Crystal	System	Theory	Remark	Result
amorphous InGaZnO4 of low density (5.24 g/cm³)	Ga atom (neighbours O at 1.82, 1.84 and 1.86 Å; H at 1.60 Å; nearest metal Ga at 3.09 Å; 1.6 Å from the defect) at an O vacancy holding one H (charge +1; as H on metal; the missing O was bonded to 2 In and 1 Ga; nearest metals Ga at 1.8 Å, In at 2.3 Å, In at 2.4 Å, Ga at 3.3 Å and In at 3.4 Å)	HSE06 ΔSCF on r²SCAN geometries	not checked against measurements; a learned potential made the glass; without the cell's charged background, about 0.2 eV higher per unit of positive charge	EB(Ga 2p) − ⟨EB(Ga 2p, defect-free film)⟩ 0.02 eV
wurtzite gallium nitride	P substitutional on N complexed with an O substitutional on N, charge +1, atom: Ga with 2 N at 1.91 Å, 1 O at 2.02 Å and 1 P at 2.20 Å, 2.0 Å from the defect	r²SCAN ΔSCF	such values missed their lab check, which had only other elements	EB(Ga 2p) − EB(Ga 2p, perfect crystal) 0.77 eV; initial-state component of the gallium 2p XPS chemical shift, referenced to the defect-free host 0.92 eV; screening contribution to the Ga 2p binding-energy shift with respect to the pristine crystal -0.15 eV
amorphous In-Ga-Zn oxide (In:Ga:Zn = 1:2:1)	Ga atom (neighbours O at 1.82, 1.85, 1.88 and 1.91 Å; nearest metal Ga at 2.74 Å), defect-free, quenched sample 1	HSE06 ΔSCF on r²SCAN geometries	not checked against measurements; a learned potential made the glass	EB(Ga 2p) − ⟨EB(Ga 2p, defect-free film)⟩ 0.08 eV
beta-gallium oxide	interstitial N atom, charge -1, on the O site with 3 Ga at 1.84 to 1.94 Å, atom: Ga with 5 O at 1.95 to 2.10 Å and 1 N at 1.99 Å, 2.0 Å from the defect	r²SCAN ΔSCF	such values missed their lab check, which had only other elements	ΔEB(Ga 2p) relative to the same site in the perfect lattice -0.49 eV; Ga 2p core-level binding energy shift relative to the average over Ga sites in the perfect crystal -0.54 eV; initial-state component of the gallium 2p XPS chemical shift, referenced to the same crystallographic site in the defect-free host -0.35 eV; final-state contribution to the Ga 2p core-level shift relative to the same site in the perfect crystal -0.14 eV